DFT results

Calculations on V5RuFe4 (space group P4/mmm) with DFT-PBEsol yield a density of states within about 0.2 eV of the Fermi level of 1.272 states/eV per atom, a spin polarisation near the Fermi level of 51.22 %, a shear modulus (Hill average) of 69.64 GPa, a Young's modulus (Hill average) of 190.5 GPa, an elastic constant C11 of 323.2 GPa and an elastic constant C12 of 204.1 GPa.
With DFT-HSE06, we obtain for Gd2Tl (space group P6_3/mmc) a density of states within about 0.2 eV of the Fermi level of 0.622 states/eV per atom, a spin polarisation near the Fermi level of 49.11 % and a largest spin moment on one atom of 7.617 μB.
With DFT-HSE06, we obtain for the (10-10) surface of La3Pd2NiSn3 (space group P-62m) (13.1 Å film) a density of states within about 0.2 eV of the Fermi level of 0.391 states/eV per atom.
Calculations on the (110) surface of TiVZn4 (space group P4/mmm) (7.7 Å film) with WC (remark: doubtful) yield a density of states within about 0.2 eV of the Fermi level of 0.663 states/eV per atom, a spin polarisation near the Fermi level of -8.89 % and a largest spin moment on one atom of 1.472 μB.
With DFT-HSE06, we obtain for CsSnSb (space group C2/m) a density of states within about 0.2 eV of the Fermi level of 0.067 states/eV per atom.
With HISS, we obtain for a film with its surfaces parallel to the (110) planes of Zr3AlN (about 10 Å thick) a density of states within about 0.2 eV of the Fermi level of 0.536 states/eV per atom.
With rVV10, we obtain for a two-dimensional structure of Zr2SSeTe2 (space group Pm) (3 layers) a density of states within about 0.2 eV of the Fermi level of 0.209 states/eV per atom.
With DFT-PBEsol, we obtain for the (100) surface of Pt2GeSn (space group Pmmn) (4.0 Å film) a density of states within about 0.2 eV of the Fermi level of 0.566 states/eV per atom.
With r2SCAN+D3(BJ)-ATM, we obtain for the (100) surface of Cs2RbNbOF5 (space group I4mm) (9.9 Å film) (remark: doubtful: the average over energy may be far from the value at the Fermi level itself, and can even change the other way) a density of states within about 0.2 eV of the Fermi level of 0.594 states/eV per atom.
Calculations on the (110) surface of La3RhAu (space group Cmcm) (11.7 Å film) with BEEF-vdW yield a density of states within about 0.2 eV of the Fermi level of 1.144 states/eV per atom.
With r2SCAN+rVV10, we obtain for the (110) surface of CoNiCu3 (space group I4mm) (3.5 Å film) a density of states within about 0.2 eV of the Fermi level of 0.718 states/eV per atom, a spin polarisation near the Fermi level of -54.66 % and a largest spin moment on one atom of 2.055 μB.
Calculations on TiHfCN (space group P4/mmm) with r2SCAN+rVV10 yield a density of states within about 0.2 eV of the Fermi level of 0.276 states/eV per atom and a mean Fermi velocity of 7.120 10⁵ m/s.